Computed values

At the rVV10 level, SnGeTe3 (P21/c) shows a calculated band gap of 0.17 eV. At the PBE+D3(BJ) level, monoclinic Nb<sub>2</sub>O<sub>5</sub> (P2<sub>1</sub>/m) shows a calculated band gap of 2.73 eV. In experiments on Nb2O5 (orthorhombic, Pbam), the band gap is 3.5 eV. According to PBE, cubic GaN has a calculated band gap of 1.54 eV. As measured, GaN (F-43m) has a band gap of 3.3 eV (zincblende, low temperature). According to PBEsol, the (11-20) facet of trigonal AlAs<sub>2</sub>Ga (P3m1) (slab thickness = 10.0 Å) has a calculated band gap of 1.27 eV. According to PBE0, orthorhombic AgBr<sub>2</sub>Cl<sub>3</sub>Li<sub>4</sub> (Immm) has a calculated band gap of 5.20 eV. At the WC level, the (110) surface of PtNiSi2 (P4mm) (4.6 Å film) shows a calculated band gap of 0.00 eV. According to PBE+D3(BJ), the (100) surface of CdSb2 (Pna21) (11.3 Å film) has a calculated band gap of 0.86 eV. At the HSE06@PBE level, the (010) surface of Na3PN2O6 (Imm2) (10.5 Å film) shows a calculated band gap of 4.22 eV.